DFT results

B3LYP-D4/C-PCM with 12 explicit outer waters predicts that [Zn(C₃H₄N₂)₃(H₂O)₃]²⁺ dissolved in water (octahedral, singlet, ligand bound by 3 ring N, protonated at ring N ×3; ligand, in any protonation state: imidazole) has a Zn–N(ligand ring) bond length (mean) of 2.107 Å, a d_avg(Zn–OH₂) of 2.228 Å, a number of H-bonds donated to outer-shell waters of 8 and a number of hydrogen bonds accepted from outer-sphere water molecules of 1.